DFT results

| compound | theory | remark | result |
|---|---|---|---|
| isolated Rh adatom on 2 ML of pseudomorphic Rh on Cu(111) | transition-state theory on RPBE | not checked against measurements; the adatom is partly embedded, or the surface buckles under it; probably depends on the cell's size; the added element's arrangement is assumed; the prefactor is assumed, and may be tenfold off; only a scale, as the barrier is under 3 kT | surface-diffusion hop rate per path, lowest-barrier direction, 250 °C 8.1e+11 s⁻¹; surface-diffusion hop rate per path, lowest-barrier direction, 400 °C 1.9e+12 s⁻¹ |
| a single O adatom on Au(100) | transition-state theory on RPBE with r2SCAN+rVV10's prefactor | the same calculation in r2SCAN+rVV10 missed its lab check on barriers; only a scale, as the barrier is under 3 kT | surface-diffusion hop rate per path, lowest-barrier direction, 25 °C 3.1e+11 s⁻¹; surface-diffusion hop rate per path, lowest-barrier direction, 100 °C 5.3e+11 s⁻¹; surface-diffusion hop rate per path, lowest-barrier direction, 250 °C 9.6e+11 s⁻¹; surface-diffusion hop rate per path, lowest-barrier direction, 400 °C 1.3e+12 s⁻¹ |